Simulation summary

* divanadium nitride (V₂N) [P-31m], chromium diffusing by the vacancy mechanism, occupying the V lattice site, associated with a missing V atom: r²SCAN Bader atomic charge of chromium in the transition-state configuration 0.46 e, μ(Cr) at the transition state 0.87 μB, transition-state relaxation volume -1.4 Å³, nearest chromium-nitrogen distance at the transition state 1.94 angstrom, nearest chromium-vanadium distance at the transition state 2.25 angstrom
* niobium disilicide (NbSi₂) [P6₂22], chromium on the silicon site: r²SCAN partial charge on chromium from Bader analysis 0.49 e, μ(Cr) 2.92 μB, trace of the relaxation volume tensor 3.9 Å³, minimum Cr-Si distance 2.55 angstrom, minimum Cr-Nb distance 2.69 angstrom
* moly disilicide (MoSi₂) [I4/mmm], (001) cleavage through a layer of substitutional Cr on Mo sites, C11b-type structure, Cr coverage 2.44 nm⁻² (1 per 4 in-plane primitive cells), neutral supercell, cut across a 1.33 Å interplanar gap, both faces Si-terminated, Cr on the post-cleavage relaxed surface: r²SCAN partial charge on chromium from Bader analysis 0.32 e, minimum Cr-Si distance 2.477 angstrom, signed perpendicular distance Δz of Cr above the outermost atom of the host -1.27 angstrom
* (-111)-oriented monoclinic HfO₂ after surface hydroxylation (2.3 × 10¹⁴ terminal and 2.3 × 10¹⁴ bridging OH groups/cm²), Cr atom (bonded to 6 C) of intact adsorbed Cr(CO)6, θ = 0.76 nm⁻²: r2SCAN on r2SCAN+rVV10 geometries (remark: a bond of the surface opens) ground-state Bader charge of Cr 1.22 e, net Bader charge of the core-ionized chromium atom, core-hole charge included 0.98 e, adsorbate's uptake of Bader electrons in response to core ionisation (overstates the charge transfer) 0.18
* IrO2 [P42/mnm], interstitial Cr: r²SCAN partial charge on chromium from Bader analysis 1.61 e, μ(Cr) 2.09 μB, trace of the relaxation volume tensor 12.4 Å³, minimum Cr-O distance 1.88 angstrom
* titanium carbosilicide (Ti₃SiC₂) [P6₃/mmc], Crᵢ migration: r²SCAN Q_Bader(Cr), lowest-energy state -0.25 e, local magnetic moment on Cr in the most stable configuration 0.92 μB, defect relaxation volume in the ground state 10.8 Å³, d_min(Cr-Si) in the lowest-energy configuration 2.24 angstrom, d_min(Cr-Ti) in the lowest-energy configuration 2.52 angstrom
* NiSi2 [Fm-3m], Cr migration by the interstitial mechanism: r²SCAN Bader atomic charge of chromium in the transition-state configuration 0.63 e, μ(Cr) at the transition state 3.01 μB, transition-state relaxation volume 17.8 Å³, nearest chromium-silicon distance at the transition state 2.33 angstrom, nearest chromium-nickel distance at the transition state 2.37 angstrom
* hafnium(III) nitride (HfN) [Fm-3m], chromium diffusing by the vacancy mechanism, occupying the Hf lattice site, associated with a missing Hf atom: r²SCAN Bader atomic charge of chromium in the transition-state configuration 0.98 e, μ(Cr) at the transition state 2.74 μB, transition-state relaxation volume 1.9 Å³, nearest chromium-nitrogen distance at the transition state 2.03 angstrom